Calculated properties

Calculations on Mg₂TaVO₆ (R3, No. 146) with r²SCAN+U yield a bulk modulus B_0 of 189 GPa.

With r²SCAN, we obtain for Ti₄NbFe₅ (P4/mmm, No. 123) a bulk modulus B_0 of 186 GPa.